Within r2SCAN+D3(BJ), a 2D form of GeCrTe₃ in R3̄ (number of layers: 2) is found to have an IP of 5.17 eV. Within PBE0@PBE, a (110) thin film of GaSb (thickness t ≈ 11 Å) is found to have an IP of 5.14 eV. A 2D form of yellow TlI (number of layers: 4) was studied in r2SCAN+rVV10, where its IP equals 5.30 eV. As measured, TlI (Cmcm) has an ionisation energy of 5.6 eV (p-type). Within LDA, a (101̄0)-oriented surface of InAlS₃ in R3̄ (5.5 Å thick) is found to have an IP of 6.55 eV. A (112̄0)-oriented surface of ordered AlP₀.₂As₀.₈ in R3m (8.0 Å thick) was studied in WC, where its IP equals 5.43 eV. A (111)-oriented surface of C in Fd3̄m (10.3 Å film with H-terminated surfaces) was studied in GGA-PBE, where its IP equals 3.62 eV. A (112̄0)-oriented surface of Si₃GeSn₂ in P3m1 (4.2 Å film with H-terminated surfaces) was studied in HSE06, where its IP equals 5.48 eV. A (0001)-oriented surface of alpha-quartz SiO₂ in P3₁21 (5.5 Å thick) was studied in BLYP, where its IP equals 8.18 eV. As measured, SiO2 (amorphous) has an ionisation energy of 9.4 eV. A (100)-oriented surface of tetragonal HfO₂ (8.9 Å thick) was studied in LDA, where its IP equals 5.42 eV. A 2D form of 2H-SnS₂ (number of layers: 5) was studied in HSE06@PBE, where its IP equals 7.20 eV. Experimentally, SnS2 (P-3m1) has an ionisation energy of 6.44 eV (single crystal, 300 K, slight surface contamination, possible band bending, XPS). Within HSE03, a (110)-oriented surface of zinc-blende AlP in F4̄3m (17.4 Å thick) is found to have an IP of 6.06 eV. Within PBE+D3(BJ), a 2D form of CdSn₅O₆ in Pm (number of layers: 2) (remark: doubtful) is found to have an IP of 4.83 eV.